Simulation summary

[EAM (force field)] D022 TiAl3 [I4/mmm], (100) surface, 9.5 Å film: surface energy per unit area = 0.96 J m-2
[r²SCAN+rVV10] Ti3Sn [Cmcm], (001) surface, 9.4 Å film (remark: doubtful: it includes the strain energy of another functional's geometry): surface energy per unit area = 1.92 J m-2
[MS2] C54 titanium digermanide, (100) facet, film thickness 6.2 Å (remark: doubtful: it includes the strain energy of another functional's geometry): surface energy per unit area = 1.89 J m-2
[BLYP] zinc-blende AlAs [F-43m], (110) surface, 6.1 Å film (remark: doubtful: it includes the strain energy of another functional's geometry): surface energy per unit area = 0.63 J m-2
[r2SCAN] Cu3Ga [P63/mmc, No. 194], (0001) facet, film thickness 4.3 Å (remark: doubtful: it includes the strain energy of another functional's geometry): surface energy per unit area = 1.26 J m-2
[r2SCAN] bismuth oxyselenide [I4/mmm, No. 139], (101) facet, film thickness 7.4 Å: surface energy per unit area = 0.43 J m-2
[LDA] NaBiSe2 [Fd-3m], (001) surface, 9.1 Å film (remark: doubtful: it includes the strain energy of another functional's geometry): surface energy per unit area = 0.40 J m-2
[PBE+D3] Ga4AlPAs4 [I-4m2], (100) surface, 6.0 Å film: surface energy per unit area = 0.89 J m-2
[revPBE] WMoGe2Si2 [Amm2, No. 38], (010) facet, film thickness 7.0 Å (remark: doubtful: it includes the strain energy of another functional's geometry): surface energy per unit area = 1.77 J m-2
[MACE-MPA-0 (machine-learned potential)] calcium subnitride [R-3m, No. 166], (11-20) facet, film thickness 5.4 Å: surface energy per unit area = 0.83 J m-2
[PBE] HfZrN [Pmn21, No. 31], (100) facet, film thickness 6.5 Å (remark: doubtful: it includes the strain energy of another functional's geometry): surface energy per unit area = 2.31 J m-2
[PBE] WZ indium monophosphide, (11-20) facet, film thickness 6.3 Å: surface energy per unit area = 0.56 J m-2; vs measured: InP (F-43m): surface energy 0.86 J/m² (single crystal, (110) face, indentation bend fracture)
[SevenNet-0 (machine-learned potential)] A-type scandium sesquioxide, (0001) facet, film thickness 11.1 Å: surface energy per unit area = 0.39 J m-2
[MACE-MPA-0 (machine-learned potential)] B2 CoAl [Pm-3m], (110) surface, 8.0 Å film: surface energy per unit area = 2.10 J m-2
[SevenNet-0 (machine-learned potential)] Hf4CN3 [C2/m, No. 12], (010) facet, film thickness 4.8 Å: surface energy per unit area = 2.60 J m-2
[PBEsol] Al3GaP4 [Cm, No. 8], (010) facet, film thickness 9.6 Å: surface energy per unit area = 0.87 J m-2
[MACE-MPA-0 (machine-learned potential)] Co2HfSi2 [I4/mmm, No. 139], (100) facet, film thickness 7.4 Å: surface energy per unit area = 2.41 J m-2
[PBEsol] WMoSi4 [Cmme], (110) surface, 5.9 Å film: surface energy per unit area = 2.75 J m-2
[r2SCAN] Pt2Si [P-62m], (10-10) surface, 5.6 Å film: surface energy per unit area = 1.68 J m-2
[PBEsol] FeCoB2 [Pmn21, No. 31], (100) facet, film thickness 7.5 Å: surface energy per unit area = 3.42 J m-2
[TPSS] RbO [Immm, No. 71], (100) facet, film thickness 8.3 Å (remark: doubtful: it includes the strain energy of another functional's geometry): surface energy per unit area = 0.35 J m-2
[PBEsol] KNaF2 [R-3m, No. 166], (11-20) facet, film thickness 3.5 Å: surface energy per unit area = 0.37 J m-2
[PBEsol] B1 lanthanum monophosphide, (001) facet, film thickness 12.0 Å: surface energy per unit area = 0.69 J m-2
[PET-OMat-S (machine-learned potential)] nickel monosilicide [Pmmn, No. 59], (001) facet, film thickness 4.7 Å: surface energy per unit area = 1.74 J m-2
[PBEsol] ZrO2 [P42/nmc], (100) surface, 3.6 Å film (remark: doubtful: it includes the strain energy of another functional's geometry): surface energy per unit area = 0.94 J m-2; vs measured: ZrO2 (tetragonal, P42/nmc): mean surface energy 0.9 J/m² (nanostructure, surface enthalpy, nanocrystalline samples, area from XRD crystallite size, oxide melt solution calorimetry)
[PBE] hafnium zirconate [Pmmn, No. 59], (010) facet, film thickness 3.6 Å: surface energy per unit area = 0.81 J m-2
[PBE] indium mononitride [F-43m, No. 216], (110) facet, film thickness 7.1 Å (remark: doubtful: it includes the strain energy of another functional's geometry): surface energy per unit area = 1.28 J m-2
[PET-MAD-S 1.6 (machine-learned potential)] rhombohedral elemental bismuth [R-3m, No. 166], (11-20) facet, film thickness 13.7 Å: surface energy per unit area = 0.40 J m-2; vs measured: Bi (phase not stated): mean surface energy 0.501 J/m² (509 to 518 K)
[PBEsol] Na4H3F [P4/mmm, No. 123], (110) facet, film thickness 9.5 Å: surface energy per unit area = 0.24 J m-2
[PBEsol] rutile titanium(IV) oxide [P42/mnm, No. 136], (100) facet, film thickness 6.9 Å: surface energy per unit area = 0.94 J m-2; vs measured: TiO2 (rutile, P42/mnm): mean surface energy 2.2 J/m² (surface enthalpy)
[WC] HfCoNiSi2 [C2/m, No. 12], (010) facet, film thickness 7.4 Å (remark: doubtful: it includes the strain energy of another functional's geometry): surface energy per unit area = 2.76 J m-2
[PET-OMat-S (machine-learned potential)] CdSiCTe [P3m1], (11-20) surface, 5.8 Å film: surface energy per unit area = 0.35 J m-2